We ran r2SCAN on a neutral vacant germanium site (Va_Ge) in Ag4Sc3Ge2 (space group #157) (27-atom host supercell, chemical potentials taken from the elemental phases) and found that its E_form is 2.40 eV.